AgCuMgSnTe4 (space group I-4)
functional: B3PW91
theoretical band gap: 1.1 eV